Computed values

GGA-PBEsol predicts that zinc-blende InN has a speed of sound (longitudinal, polycrystalline) of 5.457 km s⁻¹, an aggregate shear-wave velocity VS of 2.760 km s⁻¹ and a Debye temperature from elastic constants of 369.4 K. As measured, InN (wurtzite, P63mc) has a Debye temperature of 660 K (calorimetric, calorimetry). PET-OMat-S (machine-learned potential) gives zinc-blende CdS in F-43m a speed of sound (longitudinal, polycrystalline) of 4.129 km s⁻¹, an aggregate shear-wave velocity VS of 2.009 km s⁻¹ and a Debye temperature from elastic constants of 226.4 K. In the lab, CdS (P63mc) shows a longitudinal speed of sound of 4.47 km/s and a Debye temperature of 216 K (calorimetric, low-temperature limit, T = 0; Mn impurity present). In the lab, CdS (wurtzite, P63mc) shows a transverse speed of sound of 1.84 km/s. GGA-PBEsol gives Al₃As₃InSb in Cm, monoclinic a speed of sound (longitudinal, polycrystalline) of 4.901 km s⁻¹, an aggregate shear-wave velocity VS of 2.728 km s⁻¹ and a Debye temperature from elastic constants of 307.1 K. PET-OMAD-S (machine-learned potential) gives cubic perovskite BaO₃Ti a speed of sound (longitudinal, polycrystalline) of 7.176 km s⁻¹, an aggregate shear-wave velocity VS of 4.227 km s⁻¹ and a Debye temperature from elastic constants of 600.1 K. In experiments on BaO3Ti (P4mm), the longitudinal speed of sound is 5.47 km/s (ceramic, poled, along poling axis) and the transverse speed of sound is 3.16 km/s (ceramic, poled, 90° cut to poling axis).